{"compound": "H-terminated 4H-SiC(000-1) (one H per top C atom) after adsorption of 2.0 HCl per nm²", "system": "lateral cell area of 0.98 nm²", "method": "r2SCAN+rVV10", "remark": "a rebuilt layer, which a real surface needn't reach; on the hexagonally stacked one of this polytype's two terraces", "mean net atomic charge (Bader) of added H with 1 C neighbors [e]": -0.05, "d_H-C (avg.), added H bound to 1 C [angstrom]": 1.088}